First-principles data

In2Ca(11-20) slab [P63/mmc, no. 194], d_slab = 4.9 Å by PBEsol → work function 3.74 eV
IrPd2NiGe2 [P21/m], (010) surface, 3.8 Å film by rVV10 → work function 4.99 eV